Simulation summary

We ran HSE06 defect energies in mass action on the 4H polytype of SiC containing 10^20.2 Al dopant atoms/cm³ after growth at 2000 °C with anion share 1 and found that its base-10 logarithm of the hole concentration per cm³ is 19.21, its log10 of the compensating charge concentration in cm⁻³ is 17.4 and its thermodynamic supersaturation is 0.103 eV.